Simulation summary

crystal  symmetry  theory  result
Mo6RhPt  P4/mmm, no. 123  DFT-PBEsol  average volume per atom 15.0 Å³/atom
TiGeCSi  P3m1  SCAN  theoretical energy band gap 0.00 eV